Calculated properties

Task: estimate the r²SCAN+rVV10 result for SnSe (space group Fmm2) (under 3 GPa).
Answer: minimum optical phonon frequency ω_min at the Γ point (imaginary modes negative) 39.25 cm⁻¹

Q: What does rVV10 give for BiAlSb2S6 (space group R3m) (remark: without LO-TO splitting)?
A: The highest-frequency Γ mode without LO–TO splitting is 336 cm⁻¹.

Task: estimate the HSE06 result for Tl2SnZn2Te4 (space group C2/m) (remark: without LO-TO splitting).
Answer: highest-frequency Γ mode without LO–TO splitting 179 cm⁻¹

Task: estimate the MS-B86bl result for LiLa2AuO2Te2 (space group P-4m2).
Answer: calculated minimum vertical band gap 1.405 eV

Task: estimate the vdW-DF2 result for zincblende CdS (uniaxially strained by +0.75% along [111]).
Answer: calculated energy gap 0.63 eV
Measurements on unstrained CdS (cubic, F-43m) find a band gap of 2.41 eV.

Task: estimate the r2SCAN result for Mg4PAsI2 (space group P2/m) (remark: doubtful).
Answer: electron effective mass m* 0.28 mₑ

Q: What does PET-OMAD-S (machine-learned potential) give for In3Al2NSb4 (space group R3m)?
A: The G_Hill is 15.29 GPa, the Hill-averaged Young's modulus is 41.61 GPa, the C11 is 66.19 GPa, the C12 is 42.11 GPa, the C13 is 33.98 GPa and the C33 is 99.45 GPa.

Task: estimate the HISS result for Zr2TiAu (space group P4/mmm) (remark: without LO-TO splitting).
Answer: highest-frequency Γ mode without LO–TO splitting 244 cm⁻¹

Q: What does MACE-MPA-0 (machine-learned potential) give for CrCuTe4 (space group P2/m) ((100)-plane biaxial strain: +3%) (remark: without LO-TO splitting)?
A: The highest-frequency Γ mode without LO–TO splitting is 194 cm⁻¹.

Q: What does r²SCAN-L give for AuInAg2 (space group P4mm)?
A: The atomic volume is 19.4 Å^3/atom.

Task: estimate the r²SCAN+D4 result for Sb2O2Se (space group P2_1/m).
Answer: mean electronic dielectric constant ε∞ 5.699 and static refractive index n(0) averaged over directions 2.387

Q: What does HSE06 give for Hf2MoIn (space group P4/mmm)?
A: The atomic volume is 20.1 Å^3/atom.

Q: What does PBEsol0+SOC give for CdHg2ZnS4 (space group I-42m)?
A: The calculated minimum vertical band gap is 1.989 eV.

Q: What does PBEsol give for CoIrGe2 (space group Pmn2_1) (+2% strain along the [010] axis, no transverse cell relaxation) (remark: without LO-TO splitting)?
A: The highest-frequency Γ mode without LO–TO splitting is 278 cm⁻¹.

Task: estimate the PBEsol result for Cd4Be2STe5 (space group P3m1).
Answer: heat of formation -0.28 eV/atom

Q: What does HSE06 give for Na2AgAsS4 (space group I-4)?
A: The heat of formation is -0.61 eV/atom.

Q: What does PBEsol give for Sc4In2CN (space group P-3m1)?
A: The atomic volume is 17.4 Å^3/atom.

Task: estimate the HSE06+BSE result for LiInS2 (space group P3m1).
Answer: EB of the lowest-lying direct exciton 0.480 eV and n_BSE(589 nm) 2.600
Experimentally, LiInS2 (Pna21) has a refractive index of 2.2265 (single crystal, at 650 nm, middle principal value, as-grown).

Task: estimate the optB88-vdW result for fluorite-type PtSn2 ((111) in-plane biaxial strain of +2%, no out-of-plane cell relaxation).
Answer: D(E) averaged from about 0.2 eV below to about 0.2 eV above EF 0.422 states/eV per atom, ⟨vF⟩ 8.487 10⁵ m/s, strain energy 10.01 meV atom⁻¹ and average in-plane stress (tensile positive) 3.010 GPa

Task: estimate the r2SCAN result for ordered Hg0.25Mg0.75Te (space group P-43m).
Answer: mean electronic dielectric constant ε∞ 6.302, static refractive index n(0) averaged over directions 2.510 and ne − no 0.000

Task: estimate the HSE06+BSE result for TlNO3 (space group R3m).
Answer: EB of the lowest-lying direct exciton 2.945 eV and lowest bright exciton energy 2.939 eV

Task: estimate the HSE06 result for Cu2PbSe2Te (space group Imm2) (remark: doubtful: it includes the strain energy of another functional's geometry).
Answer: heat of formation -0.21 eV/atom

Task: estimate the HSE06 result for HfSiC2 (space group Pmn21).
Answer: D(E) averaged from about 0.2 eV below to about 0.2 eV above EF 0.104 states/eV per atom

Q: What does r2SCAN give for Pt2PdCu3 (space group P4/mmm)?
A: The heat of formation is -0.14 eV/atom.